Simulation summary

crystal	space group	case	theory	result	experiment
tetragonal thallium monoselenide	-	-	HSE06	calculated energy band gap 0.48 eV	band gap 0.75 eV (tetragonal)
titanite-type CaAlTaO5	-	-	r2SCAN	enthalpy of formation -3.32 eV atom⁻¹	-
LaGe5	Immm	-	PBEsol with the coupling to phonons	Sommerfeld coefficient 12.23 mJ/(mol K²)	-
RaIrSb	P213	-	PBEsol	net magnetization 0.00 μB/atom	-
YInGa2	P4/mmm	-	r2SCAN	ρ 6.77 g/cc; energy above the lowest-energy combination of other phases 66 meV atom⁻¹; density of states at the Fermi level 0.36 per eV per atom	-
Zr3IrTe3	P63/m	-	PBEsol	fully quasi-harmonic average linear thermal expansivity at room temperature using the PBEsol functional 5.9 ppm/°C; degree of compensation of positive thermal expansion by NTE modes at room temperature, calculated with PBEsol 26 %	-
LuRh3	Pm-3m	-	r2SCAN	ρ 12.81 g/cc; cohesive energy 5.74 eV atom⁻¹; density of states at the Fermi level 0.906 per eV per atom	-
LiHfCoSn	F-43m	-	r²SCAN+rVV10	enthalpy of formation -0.42 eV atom⁻¹	-
Ba2P2TeO9	P-1	-	the Bethe-Salpeter equation (on r²SCAN's bands, from G0W0's gap)	calculated excitation energy of the lowest bright exciton (using the G0W0 quasiparticle gap) 5.44 eV	-
Ba5HgGe2	I4/mcm	-	r2SCAN	calculated energy band gap 0.00 eV	-
SrMg2Ir2	I4/mmm	wavelength: 633, thickness: 10	r2SCAN	minimum plasma frequency over polarization directions 1.06 eV; median-to-maximum ratio of the plasma frequencies along the three principal axes 0.46; R(633 nm) 54 %; −Re(ε)/Im(ε) at a wavelength of 633 nm 0.00; CIELAB lightness 79; a* (+ red, − green) -1	-
KNi2In9	P6/mmm	wavelength: 633, thickness: 10	PBEsol	average 400–700 nm optical absorption per particle volume for a small spherical nanoparticle in water 12.1 μm² per μm³; average 700–1350 nm optical absorption per particle volume for a small spherical nanoparticle in water 2.9 μm² per μm³; average interband ε2 from 800 to 2500 nm 61.0	-